Computed values

SrScO2 (C2/m) by r2SCAN -> magnetization M 0.01 Bohr magnetons per atom
SrInAlO4 (Pnma) by r2SCAN -> E_form -2.71 eV atom⁻¹
BaAgAs (P-6m2), (11-22) face by r2SCAN -> surface energy σ 0.65 J/m^2
Cs2AgCu2Fe2TaSe8 (P2) by HSE06 -> calculated E_gap with SO coupling 1.39 eV
Sr2Al2HfO7 (P-421m) by HSE06 -> calculated minimum vertical gap between the valence and conduction bands 5.46 eV
Cs3RbAu4 (P-3m1) by r2SCAN -> crystal density 5.71 g/cc, decomposition energy ΔE_d (compound minus competing phases) 83 meV per atom, cohesion energy 2.33 eV atom⁻¹
MnPtCu (Pmmm) by r2SCAN -> crystal density 12.70 g/cc, cohesion energy 4.74 eV atom⁻¹, D(E_F) 0.151 per eV per atom
Fe2AlVO6 (P1) by r²SCAN+U -> crystal density 4.82 g/cc, decomposition energy ΔE_d (compound minus competing phases) 45 meV per atom
LaCu3O6 (P2_1/m) by r2SCAN -> magnetization M 0.00 Bohr magnetons per atom
Fe2Ir4ZnAl (P4/mmm) by r2SCAN -> B_0 253 GPa
BaRu2O7 (Ama2) by a test of r²SCAN's magnetic order (no splitting calculated) (remark: not an altermagnet) -> mean AM spin splitting at the HSE06 level 0.000 eV
Ti3P-type Ta3Si, (101) face by r2SCAN -> electron work function 4.30 eV
ThSeS (Pnma) by r2SCAN -> magnetization M 0.00 Bohr magnetons per atom
SnMo2O7 (P2/c) by r²SCAN+rVV10 -> magnetization M 0.00 Bohr magnetons per atom
Hf2Co3Si (P6_3/mmc) by r2SCAN -> E_form -0.53 eV atom⁻¹
Na7AgPd4Te8 (Pmn2_1) by r2SCAN -> calculated band gap E_g 0.37 eV
GaV4S8 (F-43m) by r2SCAN -> crystal density 3.85 g/cc, decomposition energy ΔE_d (compound minus competing phases) -19 meV per atom, cohesion energy 4.61 eV atom⁻¹, D(E_F) 0.21 per eV per atom
Cd3In2S6 (R3) by r²SCAN+rVV10 -> calculated band gap E_g 1.67 eV
BaWF8 (Pna2_1) by r2SCAN -> crystal density 5.49 g/cc, decomposition energy ΔE_d (compound minus competing phases) -33 meV per atom, cohesion energy 5.02 eV atom⁻¹
SrSnNbN3 (P2_1/m) by r2SCAN -> cell volume per atom 16.4 Å³ per atom
NiAgZnBi2 (P1) by r²SCAN+rVV10 -> E_form -0.03 eV atom⁻¹
BaNb2Co2As4 (P-3m1) by r2SCAN -> E_form -0.60 eV atom⁻¹
InTe (Fm-3m), spin polarization neglected by r²SCAN+rVV10 -> crystal density 6.79 g/cc, cohesion energy 2.97 eV atom⁻¹, D(E_F) 0.445 per eV per atom; vs experimental value: InTe (tetragonal, I4/mcm): density 6.29 g/cm³
Ru3Pd (P-3m1) by r2SCAN (remark: the magnetic order is undecided) -> magnetization M 0.09 Bohr magnetons per atom